DFT results

According to rev-vdW-DF2, Co(CO)$_4$ on the Si-terminated (111) surface of CoSi$_2$ precovered with 8.1 H/nm² (lateral cell area: 1.12 nm²) (remark: the layer has a lower arrangement that the search missed) has a longest C–O bond in the adsorbed species of 1.27 Å.

At the rev-vdW-DF2 level, MoO2(acac)2 adsorbed on Mo(321) precovered with 1.2 acac per nm² (1.67 nm² cell, acac: acetylacetonate) shows a longest C–O bond in the adsorbed species of 1.40 Å and an adsorbate C–H bond length of 1.15 Å.